NiCo2Fe2 [C2/m], at 10 GPa
functional: EAM (force field)
volume: 10.6 Å³ per atom

Al11W2Ti3 [P4mm], -2.4% uniaxial strain along [110]
functional: EAM (force field)
volume: 16.9 Å³ per atom

LiNaSe2 [P63/mmc]
functional: HSE06@PBE
computed band gap: 1.24 eV

Sc3In2N5 [I4/mmm], +1.5% uniaxial strain along [001]
functional: r2SCAN
computed smallest direct gap: 0.997 eV

Ba2NI [R-3m]
functional: HSE06@PBE
computed smallest direct gap: 2.024 eV

Pt2WTe6 [C2/m]
functional: PBEsol
density of states within about 0.2 eV of the Fermi level: 0.636 states/eV per atom

Al13Os4 [C2/m], -0.75% uniaxial strain along [100]
functional: PET-OMat-S (machine-learned potential)
volume: 15.5 Å³ per atom

GaInSe2 [P3m1], +1.5% biaxial strain in the (0001) plane
functional: PBE+D3(BJ)
energy relative to the unstrained cell: 3.039 meV/atom
mean in-plane stress, positive in tension: 1.285 GPa

AlCrCd4O7 [P63/mmc]
functional: PBE+U
magnetic moment: 0.23 μB per atom

ZrCs2I6 [Fm-3m], -0.8% biaxial strain in the (001) plane
functional: PBEsol
lowest optical phonon at the zone centre (negative if imaginary): 10.47 cm⁻¹
mean electronic relative permittivity: 4.860
long-wavelength refractive index (mean over directions): 2.204

Ge3Si3N8 [C2]
functional: PBEsol
remark: doubtful
hole mass (harmonic mean over directions): 1.366 m_e

MgGeO3 [C2/m], -0.75% uniaxial strain along [100]
functional: PBE
hole mass (harmonic mean over directions): 2.886 m_e
energy relative to the unstrained cell: 0.219 meV/atom
uniaxial stress, positive in tension: -0.841 GPa

VSeTe, sheet, +1.5% uniaxial strain in its plane, at right angles to a shortest lattice vector
functional: LDA
magnetic moment: 0.18 μB per atom

GeSi3C3Sn [P3m1]
functional: PET-OMAD-S (machine-learned potential)
remark: without LO-TO splitting
highest zone-center phonon: 806 cm⁻¹

KO3Br [R3m]
functional: LDA
electron effective mass: 0.49 electron masses

NiMnAs [Pmm2]
functional: MACE-MPA-0 (machine-learned potential)
lowest optical phonon at the zone centre (negative if imaginary): 60.68 cm⁻¹